La2FeAlO6 [Fm-3m] was studied in WC (remark: not the ground state), where its density of states within about 0.2 eV of the Fermi level equals 0.696 states/eV per atom, its spin polarisation near the Fermi level equals -22.32 % and its largest spin moment on one atom equals 2.720 μB.
Within LDA, ReMoSe4 [P-6m2, #187] is found to have a density of states within about 0.2 eV of the Fermi level of 0.622 states/eV per atom and a largest spin moment on one atom of 0.000 μB.
Within SCAN, Fe2Co [R32] (-1.5% biaxial strain in the (0001) plane) is found to have a density of states within about 0.2 eV of the Fermi level of 1.305 states/eV per atom.
Within PBE, antiperovskite CdCNi3 [Pm-3m] is found to have a density of states within about 0.2 eV of the Fermi level of 0.841 states/eV per atom, a shear modulus (Hill average) of 62.90 GPa, a Young's modulus (Hill average) of 169.5 GPa, an elastic constant C11 of 306.4 GPa, an elastic constant C12 of 123.8 GPa and an elastic constant C44 of 48.82 GPa.
CdSbTe3 [C2/m] was studied in r2SCAN+rVV10 (remark: doubtful), where its density of states within about 0.2 eV of the Fermi level equals 0.066 states/eV per atom.
CSi3 [P3m1, #156] was studied in LDA, where its density of states within about 0.2 eV of the Fermi level equals 0.215 states/eV per atom, its mean Fermi velocity equals 4.962 10⁵ m/s, its shear modulus (Hill average) equals 63.11 GPa, its Young's modulus (Hill average) equals 160.1 GPa, its elastic constant C11 equals 156.9 GPa and its elastic constant C12 equals 59.71 GPa.
face-centered cubic Zr was studied in rev-vdW-DF2, where its density of states within about 0.2 eV of the Fermi level equals 1.525 states/eV per atom and its mean Fermi velocity equals 4.802 10⁵ m/s.
Be2Si [Fm-3m] was studied in PBEsol, where its density of states within about 0.2 eV of the Fermi level equals 0.138 states/eV per atom.
VW3CN3 [P3m1] (+0.75% shear strain between [11-20] and [1-100]) was studied in PBEsol, where its density of states within about 0.2 eV of the Fermi level equals 0.433 states/eV per atom, its energy relative to the unstrained cell equals 0.439 meV/atom and its shear stress equals 1.867 GPa.
Ge2Ti2Te5 [P-3m1, #164] (+1.5% (11-20) biaxial strain) was studied in rev-vdW-DF2, where its density of states within about 0.2 eV of the Fermi level equals 0.718 states/eV per atom, its energy relative to the unstrained cell equals 2.668 meV/atom and its mean in-plane stress, positive in tension equals 1.121 GPa.
Within PBEsol, Ni2NbZr [Pm, #6] (-3.6% axial strain along [010] at fixed cross-section) is found to have a density of states within about 0.2 eV of the Fermi level of 1.106 states/eV per atom, a mean Fermi velocity of 2.013 10⁵ m/s, an energy relative to the unstrained cell of 17.21 meV/atom and a uniaxial stress, positive in tension of -9.904 GPa.
Within PBE, Hf2Ta3C5 [R-3m] (at 3 GPa) is found to have a density of states within about 0.2 eV of the Fermi level of 0.258 states/eV per atom.
Within PBEsol, a sheet of NiO (+1.5% biaxial strain in its plane) is found to have a density of states within about 0.2 eV of the Fermi level of 0.694 states/eV per atom, a spin polarisation near the Fermi level of -43.10 %, a largest spin moment on one atom of 0.889 μB, an energy relative to the unstrained cell of 10.73 meV/atom and a mean in-plane stress, positive in tension of 3.093 N/m.
CaBa3 [P6_3/mmc, #194] was studied in LDA, where its density of states within about 0.2 eV of the Fermi level equals 1.768 states/eV per atom.
Ni2CoFe [Pmmm, #47] was studied in r2SCAN, where its density of states within about 0.2 eV of the Fermi level equals 0.628 states/eV per atom, its mean Fermi velocity equals 3.950 10⁵ m/s, its spin polarisation near the Fermi level equals -58.01 % and its largest spin moment on one atom equals 2.925 μB.
Zr2CN [R-3m, #166] was studied in LAK, where its density of states within about 0.2 eV of the Fermi level equals 0.236 states/eV per atom and its mean Fermi velocity equals 8.626 10⁵ m/s.
Within PBE, FeCuK2Br6 [P4/mmm, #123] is found to have a density of states within about 0.2 eV of the Fermi level of 0.482 states/eV per atom and a spin polarisation near the Fermi level of -46.34 %.
DyY [P-6m2] (+2.4% uniaxial strain along [0001], other dimensions held) was studied in LDA, where its density of states within about 0.2 eV of the Fermi level equals 5.955 states/eV per atom, its mean Fermi velocity equals 0.756 10⁵ m/s, its spin polarisation near the Fermi level equals -72.10 %, its largest spin moment on one atom equals 4.599 μB, its energy relative to the unstrained cell equals 4.115 meV/atom and its uniaxial stress, positive in tension equals 1.877 GPa.
Within LDA, PdPtSi2 [Pmc2_1, #26] is found to have a density of states within about 0.2 eV of the Fermi level of 0.255 states/eV per atom.
Within r2SCAN, ThPd2Ge2 [I4/mmm] is found to have a density of states within about 0.2 eV of the Fermi level of 0.415 states/eV per atom.
Ag2Au3 [P4/mmm, #123] was studied in PBEsol, where its density of states within about 0.2 eV of the Fermi level equals 0.270 states/eV per atom.
Within LAK, ReSTe [P-6m2, #187] is found to have a density of states within about 0.2 eV of the Fermi level of 0.484 states/eV per atom, a spin polarisation near the Fermi level of 40.17 % and a largest spin moment on one atom of 1.170 μB.
C15 Al2Ca [Fd-3m, #227] (external pressure of 1 GPa) was studied in LAK, where its density of states within about 0.2 eV of the Fermi level equals 0.393 states/eV per atom.
SnS [P6_3/mmc, #194] was studied in r2SCAN, where its density of states within about 0.2 eV of the Fermi level equals 0.156 states/eV per atom and its mean Fermi velocity equals 5.836 10⁵ m/s.
Within LDA, TiZr2Se6 [P-3m1, #164] is found to have a density of states within about 0.2 eV of the Fermi level of 0.478 states/eV per atom.
Within PBE, Ni3RuSi4 [Pm, #6] (+1% biaxial strain parallel to (001), zero out-of-plane strain) is found to have a density of states within about 0.2 eV of the Fermi level of 0.239 states/eV per atom, an energy relative to the unstrained cell of 3.197 meV/atom and a mean in-plane stress, positive in tension of 3.934 GPa.
Ti3VSi4 [Pmmm, #47] (+0.5% (001) biaxial strain) was studied in r2SCAN, where its density of states within about 0.2 eV of the Fermi level equals 0.591 states/eV per atom, its energy relative to the unstrained cell equals 0.419 meV/atom and its mean in-plane stress, positive in tension equals 0.870 GPa.
NiIr7 [C2/m, #12] (+1.2% (100) biaxial strain) was studied in PBEsol, where its density of states within about 0.2 eV of the Fermi level equals 1.128 states/eV per atom, its energy relative to the unstrained cell equals 9.347 meV/atom and its mean in-plane stress, positive in tension equals 8.825 GPa.
PbBi [P4/mmm] was studied in PBEsol, where its density of states within about 0.2 eV of the Fermi level equals 0.515 states/eV per atom and its mean Fermi velocity equals 11.46 10⁵ m/s.
ZrS [P4/nmm] was studied in PBE, where its density of states within about 0.2 eV of the Fermi level equals 0.638 states/eV per atom and its mean Fermi velocity equals 5.094 10⁵ m/s.
A15 GaNb3 [Pm-3n, #223] was studied in r2SCAN, where its density of states within about 0.2 eV of the Fermi level equals 1.318 states/eV per atom.
Within PBEsol, In2Ti3Zr3C2 [Pmmm, #47] is found to have a density of states within about 0.2 eV of the Fermi level of 0.748 states/eV per atom.